First-principles data

CsNa2NbSe4 (I-42m); DFT (PBEsol); c33: 24.35 GPa; c44: 4.13 GPa; Poisson's ratio from the Hill-averaged bulk and shear moduli: 0.364; speed of sound (longitudinal, polycrystalline): 2.653 km/s; S-wave velocity of the polycrystalline material: 1.228 km/s; Debye characteristic temperature from elastic data: 129.3 K
SnBiO₄ (I4̄m2); r2SCAN meta-GGA; theoretical E_gap: 0.00 eV
Ge₃SiC₂ (Cm); GFN1-xTB (tight binding) (remark: without LO-TO splitting); top zone-centre optical mode: 924 cm-1
Cs₂UO₄ (I4/mmm); GAM; theoretical minimum direct energy gap: 1.493 eV
CsKO₂ (C2/c); DFT (PBEsol); heat of formation: -1.11 eV per atom
YSn₃ (Cmcm), pressure: 2 GPa; r2SCAN meta-GGA; atomic volume: 26.0 Å^3/atom
WRu2Ni3Al4 (P4mm), +2% uniaxial strain along [110]; DFT (PBEsol) (remark: doubtful); energy relative to the unstrained structure: 3.937 meV atom⁻¹
MnSn₆ (Cmcm); optB86b-vdW; density of states within about 0.4 eV of the Fermi energy: 0.642 states/eV per atom; spin polarization near EF: -15.32 %; largest single-site spin moment (m_max): 3.370 μ_B